DFT results

r2SCAN + dilute-defect thermodynamics predicts that Cu₂Al₃ intermetallic in P3̄m1, trigonal (0.2 at.% excess Al) (remark: this method missed its lab check on diffusion in compounds; a lower path may exist) has an effective activation energy at 300 °C of diffusion by the Cu vacancy, formation plus migration (in the basal plane) of 1.95 eV, an effective activation energy at 300 °C of diffusion by the Al antisite-vacancy pair, formation plus migration (in the basal plane) of 2.25 eV, an effective activation energy at 300 °C of diffusion by the Cu antisite-vacancy pair, formation plus migration (in the basal plane) of 1.94 eV and an effective activation energy at 300 °C of diffusion by the divacancy, formation plus migration (in the basal plane) of 1.45 eV.